Q: What does HSE06//r2SCAN+rVV10 give for the reaction 1/2 Br2(g) → Br(surface) on Br/4H-SiC(11-20) at 3.7 Br per nm², starting from the bare surface (surface unit cell of 1.07 nm²) (remark: r2SCAN+rVV10 missed its lab check on metals)?
A: The average ΔE of reaction over the coverage range from zero to the present coverage is -1.64 eV and the mean energy of reaction for raising the coverage from 1.9 per nm² to this value is -1.59 eV.

Q: What does r2SCAN+rVV10 give for the reaction Br(g) → Br(surface) on initially bare Ru(10-10), after adsorbing 4.4 Br per nm² (0.92 nm² cell) (remark: this method missed its lab check; r2SCAN+rVV10's magnetism here may be an artefact)?
A: The average ΔE of reaction over the coverage range from zero to the present coverage is -3.92 eV.

Task: estimate the HSE06//r2SCAN+rVV10 result for the reaction HCl(g) → HCl(surface, split or whole) on initially clean m-ZrO2(001) with 11.2 HCl/nm² adsorbed (rearranged structure) (surface unit cell of 1.07 nm²) (remark: not checked against measurements; a rebuilt layer, which a real surface needn't reach).
Answer: average ΔE of reaction over the coverage range from zero to the present coverage -0.94 eV and mean energy of reaction for raising the coverage from 8.4 per nm² to this value -0.29 eV

Q: What does r2SCAN+rVV10 give for the reaction 1/2 Cl2(g) → Cl(surface) on initially clean Au(100) after adsorption of 11.9 Cl atoms per nm² (surface unit cell of 1.34 nm²) (remark: this method missed its lab check; a rebuilt layer, which a real surface needn't reach)?
A: The average ΔE of reaction over the coverage range from zero to the present coverage is -1.02 eV and the mean energy of reaction for raising the coverage from 8.9 per nm² to this value is -0.55 eV.

Task: estimate the rev-vdW-DF2//r2SCAN+rVV10 result for the reaction H2O(g) → O(surface) + H2(g) on O adsorbed at 2.4 per nm² on Cl-terminated Ge(111) (one Cl on each top Ge) (surface unit cell of 1.25 nm²) (remark: r2SCAN+rVV10 missed its lab check on metals; a rebuilt layer, which a real surface needn't reach).
Answer: average ΔE of reaction over the coverage range from zero to the present coverage 0.59 eV

Task: estimate the r2SCAN+rVV10 result for the reaction N(g) → N(surface) on initially bare CoSi2(111), ending in a Si-Co-Si trilayer, after adsorbing 12.8 N per nm² (1.10 nm² cell) (remark: not checked against measurements; a rebuilt layer, which a real surface needn't reach).
Answer: average ΔE of reaction over the coverage range from zero to the present coverage -6.24 eV

Q: What does RPBE//r2SCAN+rVV10 give for the reaction N(surface) + 3 HF(g) → 3 F(surface) + NH3(g) on initially bare cubic TaN(100), after replacing 2.6 N per nm² by 3 F each (0.77 nm² cell) (remark: not checked against measurements; r2SCAN+rVV10's magnetism here may be an artefact; the starting surface has a lower form)?
A: The mean energy of reaction for raising the coverage from 1.3 per nm² to this value is -3.73 eV.

Q: What does rev-vdW-DF2//r2SCAN+rVV10 give for the reaction 1/2 S2(g) → S(surface) on initially clean Ir(100) after adsorption of 13.6 S atoms per nm² (surface unit cell of 1.18 nm²) (remark: r2SCAN+rVV10 missed its lab check; a rebuilt layer, which a real surface needn't reach)?
A: The average ΔE of reaction over the coverage range from zero to the present coverage is -1.92 eV and the mean energy of reaction for raising the coverage from 10.2 per nm² to this value is -0.36 eV.

Q: What does r2SCAN+rVV10 give for the reaction 1/2 H2(g) → H(surface) on initially clean Nb(110) after adsorption of 3.3 H atoms per nm² (surface unit cell of 0.92 nm²) (remark: this method missed its lab check)?
A: The average ΔE of reaction over the coverage range from zero to the present coverage is -1.10 eV and the mean energy of reaction for raising the coverage from 1.1 per nm² to this value is -1.11 eV.

Task: estimate the RPBE//r2SCAN+rVV10 result for the reaction OH(surface) + HCl(g) → Cl(surface) + H2O(g) on (10-10) surface of GaN, capped with one OH per top-layer Ga and one H per top-layer N, in which 6.1 OH per nm² have been replaced by Cl (surface unit cell of 0.99 nm²) (remark: not checked against measurements).
Answer: average ΔE of reaction over the coverage range from zero to the present coverage -0.33 eV and mean energy of reaction for raising the coverage from 4.1 per nm² to this value -0.20 eV

Q: What does rev-vdW-DF2//r2SCAN+rVV10 give for the reaction H2O(g) → O(surface) + H2(g) on GaAs(110) + 0.7 O/nm² (adsorbed on the bare surface) (surface unit cell of 1.35 nm²) (remark: r2SCAN+rVV10 missed its lab check on metals; a rebuilt layer, which a real surface needn't reach)?
A: The average ΔE of reaction over the coverage range from zero to the present coverage is 0.43 eV.

Task: estimate the rev-vdW-DF2//r2SCAN+rVV10 result for the reaction OH(surface) + 1/2 Br2(g) → Br(surface) + 1/2 O2(g) + 1/2 H2(g) on β-Si3N4(0001) (6.0 OH/nm², 6.0 NH/nm²) after Br substitution of 6.0 OH/nm² (surface unit cell of 1.50 nm²) (remark: not checked against measurements; the starting surface has a lower form).
Answer: average ΔE of reaction over the coverage range from zero to the present coverage 2.28 eV

Q: What does r2SCAN+rVV10 give for the reaction 1/2 H2(g) → H(surface) on monolayer MoS2, after adsorbing 5.7 H per nm² (1.40 nm² cell) (remark: not checked against measurements; a rebuilt layer, which a real surface needn't reach; its electronic state is in doubt)?
A: The average ΔE of reaction over the coverage range from zero to the present coverage is 1.06 eV and the mean energy of reaction for raising the coverage from 2.9 per nm² to this value is 1.03 eV.

Q: What does HSE06//r2SCAN+rVV10 give for the reaction OH(surface) + HF(g) → F(surface) + H2O(g) on reconstructed hydroxylated tetragonal SrTiO3(001) with SrO termination, μ2-OH bridging two Sr plus lattice OH, after substitution of 3.3 OH/nm² by F (surface unit cell of 1.21 nm²) (remark: not checked against measurements)?
A: The average ΔE of reaction over the coverage range from zero to the present coverage is -0.79 eV and the mean energy of reaction for raising the coverage from 1.7 per nm² to this value is -0.78 eV.

Task: estimate the rev-vdW-DF2//r2SCAN+rVV10 result for the reaction HI(g) → I(surface) + 1/2 H2(g) on ZrN(100) + 9.5 I/nm² (adsorbed on the bare surface) (surface unit cell of 0.84 nm²) (remark: not checked against measurements).
Answer: average ΔE of reaction over the coverage range from zero to the present coverage -1.32 eV

Q: What does RPBE//r2SCAN+rVV10 give for the reaction 1/2 F2(g) → F(surface) on initially clean Ag(111) after adsorption of 20.8 F atoms per nm² (surface unit cell of 0.86 nm²) (remark: r2SCAN+rVV10 missed its lab check; a rebuilt layer, which a real surface needn't reach)?
A: The average ΔE of reaction over the coverage range from zero to the present coverage is -1.89 eV and the mean energy of reaction for raising the coverage from 13.9 per nm² to this value is -1.74 eV.